Calculated properties

Within r2SCAN, C on Ge's site next to interstitial H in diamond-cubic Ge in Fd-3m (net spin 1 μB at charge 0 and 0 μB at charge -1, in a metastable form at charge -1) is found to have a ΔQ (0/-1) of 3.24 amu^½ Å and a peak atomic displacement for the 0/-1 charge-state pair of 0.27 Å.

Within HISS, the sulfur–vacancy complex (S_O–v_O) in quartz (SiO₂) in P3₂21, No. 154 (M_tot = 1 μ_B at q = +1, M_tot = 0 μ_B at q = 0, metastable state at q = 0) (remark: one charge is never the lowest (negative U)) is found to have a ΔQ (+1/0) of 2.69 amu^½ Å and a peak atomic displacement for the +1/0 charge-state pair of 0.38 Å.